First-principles data

- C26H16O2 (P2/c): r2SCAN+D3(BJ) volumetric mass density 1.461 g/cm^3, average distance from each atom to its closest neighbor 1.165 angstrom, a 19.21 angstrom, unit-cell edge length b 6.026 angstrom, cell parameter along the c axis 7.130 angstrom, lattice parameter β (conventional cell) 96.85 deg